According to DFT-PBEsol, WTi3Si3Ge (Pm) has a lattice constant a of 4.872 Å, a lattice constant b of 2.972 Å, a lattice constant c of 8.160 Å, a density of 6.806 g/cm³, a mean distance to the nearest neighbour of 2.612 Å and a β of the conventional cell of 90.15 °.

According to DFT-r2SCAN, TiCr3 (Immm) has a lattice constant a of 2.914 Å, a lattice constant b of 4.101 Å, a lattice constant c of 8.309 Å, a density of 6.819 g/cm³ and a mean distance to the nearest neighbour of 2.472 Å.

According to DFT (LDA), Sc2SbS (P-6m2) has a density of states within about 0.2 eV of the Fermi level of 0.511 states/eV per atom, a mean Fermi velocity of 3.991 10⁵ m/s, a shear modulus (Hill average) of 52.33 GPa, a Young's modulus (Hill average) of 131.4 GPa, an elastic constant C11 of 129.6 GPa and an elastic constant C12 of 47.63 GPa.

At the DFT-PBEsol level, Ca2PbSe3 (P-3m1) shows a calculated band gap of 1.58 eV.

According to r2SCAN+rVV10, ZrSn3S7Se (P3m1) has an electron effective mass of 0.57 m_e.

According to DFT-PBEsol, NaHSe (Ama2) (remark: without LO-TO splitting) has a highest zone-center phonon of 2289 cm-1.

According to PET-MAD-S 1.6 (machine-learned potential), LiBeSb (P4/nmm) has a lowest optical phonon at the zone centre (negative if imaginary) of 32.66 cm⁻¹.

At the DFT-PBEsol level, Mg2LaCu2 (I4/mmm) (on the lattice of Mg2LaPt2) shows a resistivity times mean free path, ρλ (along c) of 10.63 10⁻¹⁶ Ω m².

According to PET-OMat-S (machine-learned potential), Y4GePTe2 (P2/m) has a formation energy of -1.42 eV/atom.

At the DFT-PBEsol level, Pb3ZnS4 (P4/mmm) (on the lattice of Pb3SnS4) shows a calculated band gap of 0.36 eV.

According to DFT-PBEsol, CuInSiSe4 (I-4) has a lowest optical phonon at the zone centre (negative if imaginary) of 62.11 cm⁻¹.

At the DFT-r2SCAN level, Sc2Ge (P6_3/mmc) shows a density of 4.603 g/cm³, a mean distance to the nearest neighbour of 2.828 Å, a lattice constant a of 4.774 Å, a lattice constant c of 5.942 Å and a mean distance from the Ge site to its 11 nearest neighbours of 3.000 Å.